We ran r2SCAN meta-GGA on NP-LaPdSn and found that its B_0 is 81 GPa.
We ran r2SCAN meta-GGA on CaMgZnAs2 (space group P2/m, monoclinic) and found that its volume is 22.0 Å³ per atom.
We ran r2SCAN+U+rVV10 on CsMnCl4 (space group P4/mmm, tetragonal) and found that its maximum magnetic moment on an individual atom is 3.86 μB, its spontaneous magnetization is 0.26 T, its Fermi-level spin polarization magnitude is 100 % and its E(lowest non-FM order) − E(FM) is 6.8 meV per magnetic atom.
We ran r2SCAN meta-GGA on CrRuP (space group Pnma) and found that its maximum magnetic moment on an individual atom is 3.01 μB, its spontaneous magnetization is 0.00 T and its E(lowest non-FM order) − E(FM) is -265 meV per magnetic atom.